Within r2SCAN+rVV10, an isolated Cu adatom on Ru(0001) with 25% Cr in the top layer (remark: this method missed its lab check on metal adatoms; the added element's arrangement is assumed) is found to have an E_ads (vs. isolated atom, negative = bound) of -3.673 eV.
a single Ir adatom on Co(10-10) was studied in RPBE (remark: the same calculation in r2SCAN+rVV10 missed its lab check on metal adatoms), where its E_ads (vs. isolated atom, negative = bound) equals -5.438 eV.
Within r2SCAN+rVV10, a single Mo adatom on one layer of pseudomorphic Ru on Cu(111) (remark: this method missed its lab check on metal adatoms; the adatom is partly embedded, or the surface buckles under it; the slab's magnetism may be an artefact; the added element's arrangement is assumed) is found to have an E_ads (vs. isolated atom, negative = bound) of -6.455 eV.
a single Co adatom on Mo(110) covered by one pseudomorphic W layer was studied in PBEsol (remark: the same calculation in r2SCAN+rVV10 missed its lab check on metal adatoms; functionals disagree on its spin; the added element's arrangement is assumed), where its E_ads (vs. isolated atom, negative = bound) equals -5.531 eV.
Within PBEsol, a single Ru adatom on Ta(110) covered by one pseudomorphic W layer (remark: the same calculation in r2SCAN+rVV10 missed its lab check on metal adatoms; the added element's arrangement is assumed) is found to have an E_ads (vs. isolated atom, negative = bound) of -7.360 eV.
an isolated Cu adatom on W(110) with 25% Mn in the top layer was studied in PBEsol (remark: the same calculation in r2SCAN+rVV10 missed its lab check on metal adatoms; the added element's arrangement is assumed), where its E_ads (vs. isolated atom, negative = bound) equals -3.975 eV.
a single F_ad on bare, dimerized Si(100) (buckled, p(2×2)) was studied in PBEsol (remark: not checked against measurements), where its E_ads (vs. isolated atom, negative = bound) equals -5.737 eV.
Within rev-vdW-DF2, Ru_1 on clean TiN(100) (remark: the same calculation in r2SCAN+rVV10 missed its lab check on metal adatoms) is found to have an E_ads (vs. isolated atom, negative = bound) of -4.226 eV.
Within PBEsol, a single Al adatom on monolayer MoS2 (remark: the same calculation in r2SCAN+rVV10 missed its lab check on metal adatoms) is found to have an E_ads (vs. isolated atom, negative = bound) of -1.668 eV.